Calculated properties

Ca₃La₂Th₄Sb₉ (space group Immm) | DFT (r2SCAN) | formation energy -1.3 eV per atom
ordered HfGe₀.₃₇₅Si₀.₆₂₅O₄ (space group P4̄) | DFT (r2SCAN) | formation energy -3.2 eV per atom
BaYGe (space group P4/nmm) | DFT (r2SCAN) | formation energy -0.7 eV per atom
Ir₈Pd₃Hg₃CdGa₃Al₆ (space group P4mm) | DFT (r2SCAN) | formation energy -0.7 eV per atom
TlBiTe2 (space group R-3m) | r²SCAN+rVV10 | formation energy -0.3 eV per atom
Rb₂InIrTe₂S₂ (space group R3̄m) | r²SCAN+rVV10 | formation energy -0.9 eV per atom
Ni₂IrPd₇ (space group P4/mmm) | DFT (r2SCAN) | formation energy 0.0 eV per atom
TiSiN2 (space group Pmma) | DFT (r2SCAN) | formation energy -1.1 eV per atom
Sr₂Pd (space group R3̄m) | r²SCAN+rVV10 | formation energy -0.4 eV per atom
RePt₂ (space group P3̄m1) | r²SCAN+rVV10 | formation energy -0.1 eV per atom
Ta4WSi3 (space group I4/mcm) | DFT (r2SCAN) | formation energy -0.6 eV per atom
ordered ZnBeTe₀.₅Se₁.₅ (space group Pc) | DFT (r2SCAN) | formation energy -0.8 eV per atom